Simulation summary

Sn3Ca2SrTe6(12-34) surface (space group P-3m1) was studied in r2SCAN+rVV10, where its surface energy equals 0.46 J/m2. Within r2SCAN meta-GGA, ordered Mg0.4Cd0.2Zn0.4S(101) surface (space group I-4m2) is found to have a surface energy of 0.66 J/m2. Within r2SCAN meta-GGA, BiPd2Rh2Mg3(001) surface (space group P4/nmm) is found to have a surface energy of 0.12 J/m2. Within r2SCAN+rVV10, monoclinic gadolinium oxide(401) surface is found to have a surface energy of 1.17 J/m2. The (110) surface of Mg2V2O7 (space group C2/m) was studied in r2SCAN meta-GGA, where its surface energy equals 0.68 J/m2. Within r2SCAN meta-GGA, IrRhP(101) surface (space group P42/mmc) is found to have a surface energy of 1.86 J/m2. Within r2SCAN+rVV10, NbNaTe2(0001) surface (space group R3m) (remark: may be polar) is found to have a surface energy of 0.65 J/m2. Within r2SCAN meta-GGA, SnTaTi6O(102) surface (space group Pmn21) is found to have a surface energy of 2.00 J/m2. Bi4Pd3La3(110) surface (space group I-43d) was studied in r2SCAN+rVV10, where its surface energy equals 0.98 J/m2. Bi25In27O(001) surface (space group P1) was studied in r2SCAN+rVV10, where its surface energy equals 0.31 J/m2. Within r2SCAN meta-GGA, LuRbO2(10-11) surface (space group R-3m) is found to have a surface energy of 0.78 J/m2. SrKSiTe3(100) surface (space group P21/c) was studied in r2SCAN meta-GGA, where its surface energy equals 0.12 J/m2. ordered Mg0.25Hg0.75Se(100) surface (space group P-43m) was studied in r2SCAN meta-GGA (remark: may be polar), where its surface energy equals 1.20 J/m2. Within r2SCAN meta-GGA, PbGe51(10-11) surface (space group R3) (remark: may be polar) is found to have a surface energy of 1.14 J/m2. The (001) surface of ZnTiV2O8 (space group C2/m) was studied in r2SCAN meta-GGA, where its surface energy equals 0.77 J/m2. The (001) surface of MgGa2SeS3 (space group Pnma) was studied in r2SCAN+rVV10, where its surface energy equals 0.20 J/m2. Within r2SCAN meta-GGA, Sn4CuNi2CoLi4(10-1) surface (space group P21/m) is found to have a surface energy of 0.75 J/m2. Al3Pt2Er(0001) surface (space group P6/mmm) was studied in r2SCAN meta-GGA, where its surface energy equals 1.80 J/m2. Ti5Hf4Sr6O24(010) surface (space group Cm) was studied in r2SCAN meta-GGA, where its surface energy equals 1.06 J/m2. Within r2SCAN meta-GGA, the (100) surface of Ba2Ni2GaP (space group Cmc21) (no spin) is found to have a surface energy of 0.51 J/m2. The (010) surface of SrCu6In6 (space group Immm) was studied in r2SCAN meta-GGA, where its surface energy equals 0.85 J/m2. Within r2SCAN meta-GGA, Ta3SnY8O21(100) surface (space group C2) is found to have a surface energy of 1.59 J/m2. Within r2SCAN meta-GGA, Zr5Sb3O(10-12) surface (space group P63/mcm) is found to have a surface energy of 1.06 J/m2. The (10-11) surface of RuIr2B2 (space group P63/mmc) was studied in r2SCAN meta-GGA, where its surface energy equals 2.24 J/m2.